DFT results

niobium chromium carbide Nb₂Cr₂C₃ (space group R3̄m) by r2SCAN+rVV10 -> compression modulus 194 GPa
La3BiO2 (space group I4/mmm) by HSE06 -> computed electronic band gap 0.0 eV